Calculated properties

At the r2SCAN level, AsBiZn [P4₁2₁2] shows a magnetic moment of 0.00 μ_B/atom.